Y3Te2Se (P-3m1, #164), start: r²SCAN | G0W0 from r²SCAN | τe at 2 eV (G₀W₀) 3.4 fs | G0W0 electron inelastic scattering length at 2 eV 1.3 nm | τh at 2 eV (G₀W₀) 2.7 fs | G0W0 hole inelastic mean free path at 2 eV 1.5 nm | G0W0 electron inelastic scattering length at 5 eV 0.6 nm
GaGe (Cmcm, #63) | G0W0 from r²SCAN | τe at 2 eV (G₀W₀) 13.4 fs | G0W0 electron inelastic scattering length at 2 eV 15.1 nm | G0W0 electron inelastic scattering length at 5 eV 2.8 nm | τh at 2 eV (G₀W₀) 8.0 fs | G0W0 hole inelastic mean free path at 2 eV 7.6 nm
rock-salt ScBi (Fm-3m) | G0W0 from r²SCAN | τe at 2 eV (G₀W₀) 12.0 fs | G0W0 electron inelastic scattering length at 2 eV 2.5 nm | G0W0 electron inelastic scattering length at 5 eV 1.3 nm | τh at 2 eV (G₀W₀) 11.5 fs | G0W0 hole inelastic mean free path at 2 eV 5.2 nm
GaV3C2 (P63/mmc, #194) | G0W0 from r²SCAN | τe at 2 eV (G₀W₀) 2.8 fs | G0W0 electron inelastic scattering length at 2 eV 0.6 nm | G0W0 electron inelastic scattering length at 5 eV 0.5 nm | τh at 2 eV (G₀W₀) 6.7 fs | G0W0 hole inelastic mean free path at 2 eV 2.0 nm
MoSi2-type rhenium disilicide | G0W0 from r²SCAN | τe at 2 eV (G₀W₀) 6.6 fs | G0W0 electron inelastic scattering length at 2 eV 4.3 nm | G0W0 electron inelastic scattering length at 5 eV 2.4 nm | τh at 2 eV (G₀W₀) 14.6 fs | G0W0 hole inelastic mean free path at 2 eV 7.0 nm
D03 CoFe3 (Fm-3m, #225), start: r²SCAN | G0W0 from r²SCAN | τe at 2 eV (G₀W₀) 8.1 fs | G0W0 electron inelastic scattering length at 2 eV 2.6 nm | τh at 2 eV (G₀W₀) 6.8 fs | G0W0 hole inelastic mean free path at 2 eV 1.1 nm | G0W0 electron inelastic scattering length at 5 eV 1.2 nm | single-shot GW IMFP of majority-spin electrons divided by that of minority-spin electrons at 2 eV 11.9
Y4SbTe3 (P-3m1, #164), start: r²SCAN | G0W0 from r²SCAN | τe at 2 eV (G₀W₀) 3.9 fs | G0W0 electron inelastic scattering length at 2 eV 1.5 nm | τh at 2 eV (G₀W₀) 12.0 fs | G0W0 hole inelastic mean free path at 2 eV 3.9 nm | G0W0 electron inelastic scattering length at 5 eV 0.5 nm
ScBaSi (P4/nmm, #129), start: r²SCAN | G0W0 from r²SCAN | τe at 2 eV (G₀W₀) 2.4 fs | G0W0 electron inelastic scattering length at 2 eV 0.5 nm | τh at 2 eV (G₀W₀) 5.1 fs | G0W0 hole inelastic mean free path at 2 eV 1.0 nm | G0W0 electron inelastic scattering length at 5 eV 0.3 nm
ordered In0.5Ga2.5N2 (P3m1, #156), start: r²SCAN | G0W0 from r²SCAN | τe at 2 eV (G₀W₀) 7.2 fs | G0W0 electron inelastic scattering length at 2 eV 6.0 nm | τh at 2 eV (G₀W₀) 9.2 fs | G0W0 hole inelastic mean free path at 2 eV 5.7 nm | G0W0 electron inelastic scattering length at 5 eV 1.8 nm
SnCd3 (Pm-3m, #221) | G0W0 from r²SCAN | τe at 2 eV (G₀W₀) 13.8 fs | G0W0 electron inelastic scattering length at 2 eV 19.9 nm | G0W0 electron inelastic scattering length at 5 eV 3.7 nm | τh at 2 eV (G₀W₀) 9.5 fs | G0W0 hole inelastic mean free path at 2 eV 12.6 nm
CuIn (P63/mmc) | G0W0 from r²SCAN | τe at 2 eV (G₀W₀) 11.1 fs | G0W0 electron inelastic scattering length at 2 eV 15.1 nm | G0W0 electron inelastic scattering length at 5 eV 3.4 nm | τh at 2 eV (G₀W₀) 13.3 fs | G0W0 hole inelastic mean free path at 2 eV 8.8 nm
CsCl-type RuV | G0W0 from r²SCAN | τe at 2 eV (G₀W₀) 2.1 fs | G0W0 electron inelastic scattering length at 2 eV 0.9 nm | G0W0 electron inelastic scattering length at 5 eV 1.2 nm | τh at 2 eV (G₀W₀) 9.0 fs | G0W0 hole inelastic mean free path at 2 eV 4.8 nm
PtZn4 (Cmcm) | G0W0 from r²SCAN | τe at 2 eV (G₀W₀) 17.6 fs | G0W0 electron inelastic scattering length at 2 eV 18.0 nm | G0W0 electron inelastic scattering length at 5 eV 4.0 nm | τh at 2 eV (G₀W₀) 14.9 fs | G0W0 hole inelastic mean free path at 2 eV 9.0 nm
Zn4Zr5 (I4/mmm, #139), start: r²SCAN | G0W0 from r²SCAN | τe at 2 eV (G₀W₀) 4.5 fs | G0W0 electron inelastic scattering length at 2 eV 1.8 nm | τh at 2 eV (G₀W₀) 3.1 fs | G0W0 hole inelastic mean free path at 2 eV 1.1 nm | G0W0 electron inelastic scattering length at 5 eV 0.4 nm
Hg2Ti (P6/mmm, #191), start: r²SCAN | G0W0 from r²SCAN | τe at 2 eV (G₀W₀) 2.2 fs | G0W0 electron inelastic scattering length at 2 eV 0.6 nm | τh at 2 eV (G₀W₀) 3.4 fs | G0W0 hole inelastic mean free path at 2 eV 2.3 nm | G0W0 electron inelastic scattering length at 5 eV 0.8 nm
CsBa2Ir (Cmcm), start: r²SCAN | G0W0 from r²SCAN | τe at 2 eV (G₀W₀) 2.2 fs | G0W0 electron inelastic scattering length at 2 eV 0.5 nm | τh at 2 eV (G₀W₀) 4.6 fs | G0W0 hole inelastic mean free path at 2 eV 0.4 nm | G0W0 electron inelastic scattering length at 5 eV 0.2 nm